Calculated properties

| Crystal | Space group | Functional | C33 [GPa] | C44 [GPa] | VRH Poisson's ratio | Longitudinal wave velocity of the polycrystalline aggregate [km/s] | vt (polycrystal) [km/s] | Elastic Debye temperature θD [K] |
|---|---|---|---|---|---|---|---|---|
| trigonal Mo3CrC2N2 | No. 156 | PBEsol | 843.3 | 272.1 | 0.222 | 9.120 | 5.454 | 848.4 |